Calculated properties

## TiAlN2(001) [rock salt (100)]/cubic CdS(100)
r²SCAN+rVV10 results
remark: this method failed a lab check: work of separation
work of separation (WoS): 1.20 J m⁻²

## RbAlF4(001)/TlAlF4(001)
r²SCAN+rVV10 results
work of separation (WoS): 0.745 J m⁻²
shortest nearest-neighbour distance across the interface: 2.70 Å
dipole-induced potential shift at the interface: -1.51 eV